Simulation summary

crystal & symmetry & system & method & remark & result & experiment \\
\hline
indium monosulfide & C2/m & two-dimensional (2D) nanosheet, number of layers: 1 & r2SCAN+D4 & - & electron affinity (EA) 3.61 eV & - \\
WZ gallium(III) arsenide & - & Gaᵢ⁰, 36-atom supercell & DFT-PBEsol & - & maximum host-atom displacement 0.123 Å & - \\
Li₂AgAu₅ & C222 & - & MACE-MPA-0 (machine-learned potential) & - & arithmetic mean of the Voigt and Reuss shear moduli 27.70 GPa; E_Hill 75.35 GPa; largest normal-mode wavenumber at the simulation cell's Brillouin-zone center 268.4 cm^-1; mixing energy relative to LiAg₃ and LiAu₃ in the I4/mmm structure -18.56 meV/atom; Poisson's ratio ν_H in the Hill approximation 0.360; aggregate compressional wave velocity V_P 3.071 km/s & - \\
W₆PS₅Se₆ & - & two-dimensional (2D) nanosheet, mid pair & DFT-PBE & doubtful & vacuum work function 5.01 eV & - \\
Sn2GeSi & Pmm2 & - & DFT-PBEsol & - & lattice parameter a 4.229 Å; unit cell dimension b 4.284 Å; cell length c 6.090 Å & - \\
CdSnSb2 & - & (11-20) film, about 7 Å thick (on the ordered crystal's own axes), with As for the outermost Sb & DFT-PBE & - & avg. NN distance r_NN 2.733 Å; thickness d from the bottommost to the topmost atom 5.020 Å; nearest-neighbour distance from a substitution site to the rest of the slab 2.590 Å & - \\
FeVTe₄ & P6̄m2 & Va_{Fe}⁰, supercell size: 24 atoms, reference: pure elements & rev-vdW-DF2 & - & energy of formation 0.79 eV & - \\
BaSrTi2O6 & P4mm & In substituting for Ti (site 1 of 2), 1 in 8 & DFT-PBEsol & - & lattice parameter a 3.988 Å; cell length c 7.946 Å; mean dopant–neighbour distance over the 6 closest atoms 2.117 Å; volume change per atom 2.706 % & - \\
Ba₂ScTaO₆ & Amm2 & N_{O} (next to 2 Ta), 1 of 18 replaced & WC & doubtful: it includes the strain energy of another functional's geometry & substitutional energy 4.42 eV & - \\
SrHBr & P4/nmm & - & WC & - & electron effective mass 0.52 m_0 & - \\
gamma-indium monoselenide & - & - & PBE+D3(BJ) & doubtful: the gap is so narrow that the bands may be inverted & harmonic mean of the directional hole effective masses 0.097 m_0 & hole mass = 0.73 m_e (γ, in the basal plane, photoluminescence) \\
InVC₂(101̄0) slab & P6₃mc & slab thickness = 5.9 Å & optB88-vdW & - & electron affinity (EA) 4.68 eV & - \\